Simulation summary

We ran PBEsol on the (110) surface of MgYAu₂ in P4/mmm, no. 123 (9.6 Å film) (remark: doubtful) and found that its density of states within about 0.2 eV of the Fermi level is 0.635 states/eV per atom.
We ran r²SCAN+D3(BJ) on the (110) surface of Ag8In2Sn in C2/m (8.1 Å film) and found that its density of states within about 0.2 eV of the Fermi level is 0.317 states/eV per atom.